Simulation summary

BiAlCl₆ (space group R3̄) by GGA-PBEsol -> onset of strong absorption (10 per μm) 3.431 eV, reflectance at 589 nm 17.41 %, refractive index at 589 nm 2.432, extinction coefficient at 589 nm 0.000, refractive index at 193 nm 1.374
ordered MgS₀.₂₅Se₀.₅Te₀.₂₅ (space group Fmm2) by DD-r2SCANH -> onset of strong absorption (10 per μm) 5.204 eV, reflectance at 589 nm 12.48 %, refractive index at 589 nm 2.093, extinction coefficient at 589 nm 0.000, refractive index at 193 nm 3.178, extinction coefficient at 193 nm 1.228
Sn₃P₄ (space group P4̄3m) by mBJ -> onset of strong absorption (10 per μm) 1.914 eV, reflectance at 589 nm 38.89 %, refractive index at 589 nm 4.180, extinction coefficient at 589 nm 0.727, refractive index at 193 nm 1.304, extinction coefficient at 193 nm 2.551
PbBPO₅ (space group P3₁21) by B3PW91 -> onset of strong absorption (10 per μm) 6.729 eV, reflectance at 589 nm 8.115 %, refractive index at 589 nm 1.797, extinction coefficient at 589 nm 0.000, refractive index at 193 nm 2.236, extinction coefficient at 193 nm 0.003
double perovskite La₂FeCoO₆ (space group R3̄) by SOGGA -> onset of strong absorption (10 per μm) 0.645 eV, reflectance at 589 nm 23.02 %, refractive index at 589 nm 1.993, extinction coefficient at 589 nm 1.183, refractive index at 193 nm 2.231, extinction coefficient at 193 nm 1.456
ZnCu₂SiTe₃S (space group Pc) by mBJ -> onset of strong absorption (10 per μm) 2.205 eV, reflectance at 589 nm 30.32 %, refractive index at 589 nm 3.412, extinction coefficient at 589 nm 0.344, refractive index at 193 nm 1.893, extinction coefficient at 193 nm 2.044
Ca2AuO2I (space group R-3m), +1.5% biaxial strain in the (10-10) plane, other dimensions held by HSE -> onset of strong absorption (10 per μm) 4.229 eV, reflectance at 589 nm 12.83 %, refractive index at 589 nm 2.116, extinction coefficient at 589 nm 0.000, refractive index at 193 nm 2.319, extinction coefficient at 193 nm 1.193
InNbO₄ (space group P2/c), +1% uniaxial strain along [010] by evGW@r2SCAN -> onset of strong absorption (10 per μm) 5.796 eV, reflectance at 589 nm 12.52 %, refractive index at 589 nm 2.095, extinction coefficient at 589 nm 0.000, refractive index at 193 nm 3.210, extinction coefficient at 193 nm 0.802
NaYSSe (space group R3m), +3% shear strain between [0001] and [1-100] by r²SCAN -> onset of strong absorption (10 per μm) 3.328 eV, reflectance at 589 nm 18.66 %, refractive index at 589 nm 2.521, extinction coefficient at 589 nm 0.000, refractive index at 193 nm 2.261, extinction coefficient at 193 nm 1.709
ordered Ba₀.₅Sr₀.₅SbO₃ (space group Cm) by HSE -> onset of strong absorption (10 per μm) 2.684 eV, reflectance at 589 nm 19.51 %, refractive index at 589 nm 2.582, extinction coefficient at 589 nm 0.000, refractive index at 193 nm 2.065, extinction coefficient at 193 nm 0.487
SO₃ (space group P2₁/c), +4.5% shear strain between [001] and [010] by HSE06+D3(BJ) -> onset of strong absorption (10 per μm) 8.477 eV, reflectance at 589 nm 5.789 %, refractive index at 589 nm 1.634, extinction coefficient at 589 nm 0.000, refractive index at 193 nm 1.802, extinction coefficient at 193 nm 0.000
HfSn2PtS8 (space group P3m1), +2.4% biaxial strain in the (0001) plane by HSE -> onset of strong absorption (10 per μm) 2.438 eV, reflectance at 589 nm 31.46 %, refractive index at 589 nm 3.542, extinction coefficient at 589 nm 0.207, refractive index at 193 nm 2.496, extinction coefficient at 193 nm 1.847